DFT results

crystal & space group & system & theory & result \\
\hline
half-Heusler ScNiSb & F4̄3m, no. 216 & neutral point defect Va_Sb, 48-atom cell & r2SCAN & average displacement of first-nearest-neighbor atoms away from the defect site 0.130 Å; maximum host-atom displacement Δr_max 0.130 Å \\
Ti₃NbN₄ & R3̄m, no. 166 & - & WC & electronic density of states near the Fermi level (within about 0.2 eV) 0.418 states/eV per atom \\
cubic Laves phase ScIr₂ & - & neutral point defect Va_Sc, 24-atom cell, Ir-rich & PET-OMat-S (machine-learned potential) & formation energy 1.45 eV \\
MgZnCdHgSe₄ & Pm, no. 6 & - & PBE & polycrystalline shear wave velocity 1.784 km s⁻¹; θD from the mean sound velocity 197.1 K \\